α-Ga2O3 (R-3c), Fe on Ga's site, charge +2, 3 unpaired electrons, no free-carrier scattering, 1e20 defects/cm³, averaged over directions; PBEsol (partly with r2SCAN force constants) + T-matrix and Boltzmann transport (remark: the same calculation in r2SCAN missed its lab check on dopants that give free carriers; the defect's scattering is probably a little low; leaves out scattering by the defect's spin or reorientation); kL (T = 300 K, boundary scattering length 20 nm): 5.24 W/m·K; kL (T = 300 K, boundary scattering length 100 nm): 7.92 W/m·K; kL (T = 300 K, boundary scattering length 1000 nm): 11.6 W/m·K
bixbyite In2O3 (Ia-3), Er on In's site, C2-symmetric In site, charge +2, no free-carrier scattering, 1e20 defects/cm³; PBEsol (partly with r2SCAN force constants) + T-matrix and Boltzmann transport (remark: the same calculation in r2SCAN missed its lab check on dopants that give free carriers; the defect's scattering is probably a little low); kL (T = 300 K, boundary scattering length 20 nm): 3.11 W/m·K; kL (T = 300 K, boundary scattering length 100 nm): 4.91 W/m·K; kL (T = 300 K, boundary scattering length 1000 nm): 8.13 W/m·K
zinc blende AlP, Ru_Al, defects of charge +1 at 1 × 10²⁰ cm⁻³, no scattering by free electrons or holes; PBEsol (partly with r2SCAN force constants) + T-matrix and Boltzmann transport (remark: the same calculation in r2SCAN missed its lab check on dopants that give free carriers; the defect's scattering is probably a little low); kL (T = 300 K, boundary scattering length 20 nm): 9.20 W/m·K; kL (T = 300 K, boundary scattering length 100 nm): 17.3 W/m·K; kL (T = 300 K, boundary scattering length 1000 nm): 28.1 W/m·K
zinc-blende ZnSe (F-43m), As on Zn's site, charge +1, no free-carrier scattering; PBEsol (partly with r2SCAN force constants) + T-matrix and Boltzmann transport (remark: the same calculation in r2SCAN missed its lab check on dopants that give free carriers; the defect's scattering is probably a little low; from a small supercell, whose images affect the defect strongly); κph (T = 300 K, n_def = 1 × 10¹⁷ cm⁻³): 18.1 W/m·K; lattice thermal conductivity κL (300 K, 1e18 defects/cm³): 17.9 W/m·K; 300 K lattice thermal conductivity at a defect density of 1E19 cm-3: 16.3 W/m·K; phonon thermal conductivity at 300 K and a defect density of 1 × 10²⁰ cm⁻³: 11.1 W/m·K; lattice thermal conductivity κL (300 K, 1e21 defects/cm³): 5.08 W/m·K
m-HfO2, Mn_Hf, defects with charge -2 and 5 unpaired electrons, no phonon scattering by free carriers, mean over crystal directions; HSE06 (partly with r2SCAN force constants) + T-matrix and Boltzmann transport (remark: the same calculation in r2SCAN missed its lab check on dopants that give free carriers; the defect's scattering is probably a little low; leaves out scattering by the defect's spin or reorientation; the host's anharmonic force constants fit less well than usual); κph (T = 300 K, n_def = 1 × 10¹⁷ cm⁻³): 13.1 W/m·K; lattice thermal conductivity κL (300 K, 1e18 defects/cm³): 13.0 W/m·K; 300 K lattice thermal conductivity at a defect density of 1E19 cm-3: 12.9 W/m·K; phonon thermal conductivity at 300 K and a defect density of 1 × 10²⁰ cm⁻³: 11.5 W/m·K; lattice thermal conductivity κL (300 K, 1e21 defects/cm³): 6.84 W/m·K
zinc blende AsIn, Co_In, q = -1, S = 3/2, without phonon–carrier scattering, n_def = 1×10²⁰ cm⁻³; PBEsol (partly with r2SCAN force constants) + T-matrix and Boltzmann transport (remark: the same calculation in r2SCAN missed its lab check on dopants that give free carriers; the defect's scattering is probably a little low; leaves out scattering by the defect's spin or reorientation; the host's gap nearly or wholly closes in this functional); lattice thermal conductivity κL at 300 K including only the force-constant perturbation of the defect: 16.8 W/m·K
β-N4Si3 (P63/m, #176), B_Si, charge state 0, 1 unpaired electron, isotropic average; r2SCAN + T-matrix and Boltzmann transport (remark: this method missed its lab check; leaves out scattering by the defect's spin or reorientation; this method makes the pure crystal's conductivity far too high); κph (T = 300 K, n_def = 1 × 10¹⁷ cm⁻³): 205 W/m·K; lattice thermal conductivity κL (300 K, 1e18 defects/cm³): 204 W/m·K; 300 K lattice thermal conductivity at a defect density of 1E19 cm-3: 195 W/m·K; phonon thermal conductivity at 300 K and a defect density of 1 × 10²⁰ cm⁻³: 150 W/m·K; lattice thermal conductivity κL (300 K, 1e21 defects/cm³): 77.6 W/m·K
zinc blende AlSb, S_Sb, defects of charge +1 at 1 × 10²⁰ cm⁻³, no scattering by free electrons or holes; PBEsol (partly with r2SCAN force constants) + T-matrix and Boltzmann transport (remark: the same calculation in r2SCAN missed its lab check on dopants that give free carriers); lattice thermal conductivity κL at 300 K in the mass-only approximation for defect scattering: 28.0 W/m·K